When Ra2ThO4 (space group Pbam, no. 55) is calculated with r²SCAN, the E_form is -3.27 eV/atom.
When C13H14BrNO3S (space group P-1, no. 2) is calculated with r²SCAN+rVV10, the E_form is -0.24 eV/atom.
We ran r²SCAN on VNi15Sb4 (space group P4/mmm, no. 123) and found that its E_form is -0.10 eV/atom.
When ScCu2 (space group I4/mmm, no. 139) is calculated with r²SCAN, the E_form is -0.24 eV/atom.
When K2ScV3F12 (space group R-3m) is calculated with r²SCAN+U, the E_form is -3.35 eV/atom.
We ran r²SCAN+rVV10 on NaAgCaBr4 (space group Imma) and found that its E_form is -1.60 eV/atom.
When Ca3Zn4 (space group Immm) is calculated with r²SCAN, the E_form is -0.26 eV/atom.
We ran r²SCAN on MnRhIrPt (space group Pmmm, no. 47) and found that its E_form is -0.32 eV/atom.
We ran r²SCAN on Ni6Cu5In (space group P2/m, no. 10) and found that its E_form is 0.05 eV/atom.
We ran r²SCAN on Ti8MnGa2 (space group Immm, no. 71) and found that its E_form is -0.24 eV/atom.
When LiY2AlO (space group P4/mmm, no. 123) is calculated with r²SCAN, the E_form is -1.50 eV/atom.
When Na2Fe2OSe2 (space group I4/mmm, no. 139) is calculated with r²SCAN, the E_form is -1.05 eV/atom.
We ran r²SCAN+rVV10 on C10H20O6 (space group P2_1, no. 4) and found that its E_form is -0.46 eV/atom.
When BaCePd2As2 (space group P-3m1, no. 164) is calculated with r²SCAN, the E_form is -1.23 eV/atom.
We ran r²SCAN on V7Zn (space group R-3m) and found that its E_form is 0.00 eV/atom.
When CaCuGa2Al (space group I-4m2, no. 119) is calculated with r²SCAN, the E_form is -0.41 eV/atom.
We ran r²SCAN on Ba13Sr3 (space group Amm2, no. 38) and found that its E_form is -0.06 eV/atom.
When ScZrCo2Al (space group Imm2, no. 44) is calculated with r²SCAN, the E_form is -0.38 eV/atom.
When HfNbNiSi2 (space group C2/m, no. 12) is calculated with r²SCAN, the E_form is -0.82 eV/atom.
When V6AuSn (space group Amm2, no. 38) is calculated with r²SCAN, the E_form is -0.09 eV/atom.
We ran r²SCAN+rVV10 on RbTl2TaBr8 (space group P2/m, no. 10) and found that its E_form is -1.13 eV/atom.
We ran r²SCAN on AgAu8Zn6 (space group R-3, no. 148) and found that its E_form is -0.15 eV/atom.
When YNiCuSn (space group F-43m) is calculated with r²SCAN, the E_form is -0.41 eV/atom.
We ran r²SCAN+rVV10 on CuMnSn2Te5 (space group Cmc2_1, no. 36) and found that its E_form is -0.20 eV/atom.